trigonal CoPtSbO₆ (P-31c, no. 163); r2SCAN+U; DOS at the Fermi level 0.34 per eV per atom
monoclinic Sr₂MgPd₂ (C2/m, no. 12); r2SCAN; DOS at the Fermi level 0.43 per eV per atom
orthorhombic MnPd₃Pt₂ (Cmmm, no. 65); r2SCAN; DOS at the Fermi level 0.90 per eV per atom
orthorhombic AgAu₁₀Ga₂ (Fmmm, no. 69); r2SCAN; DOS at the Fermi level 0.27 per eV per atom
orthorhombic Ti₆Fe₅Ir (Cmmm, no. 65); r2SCAN; DOS at the Fermi level 0.48 per eV per atom
orthorhombic Ag₃ZnAl₂ (Pmmn, no. 59); r2SCAN; DOS at the Fermi level 0.25 per eV per atom
hexagonal Ta₄GaGeC₂ (P-6m2, no. 187); r2SCAN; DOS at the Fermi level 0.34 per eV per atom
monoclinic La₂CuAl₂ (C2/m, no. 12); r2SCAN; DOS at the Fermi level 0.72 per eV per atom
orthorhombic LaPdPt (Cmcm, no. 63); r2SCAN; DOS at the Fermi level 0.31 per eV per atom
ScWFe4 (F-43m); r2SCAN; DOS at the Fermi level 0.76 per eV per atom
cubic ZrRu₃C (Pm-3m, no. 221); r2SCAN; DOS at the Fermi level 0.27 per eV per atom
monoclinic Sr₆Au₂NS (P2₁/c, no. 14); r2SCAN+rVV10; DOS at the Fermi level 0.63 per eV per atom
rhombohedral SrAu₅ (R32, no. 155); r2SCAN; DOS at the Fermi level 0.26 per eV per atom
monoclinic Hf₂CuAl₃ (Cm, no. 8); r2SCAN; DOS at the Fermi level 0.35 per eV per atom
orthorhombic Ca₅MgCu₂ (Immm, no. 71); r2SCAN; DOS at the Fermi level 0.65 per eV per atom
rhombohedral Ba₈W₃Re₂O₂₄ (R-3m, no. 166); r2SCAN; DOS at the Fermi level 0.29 per eV per atom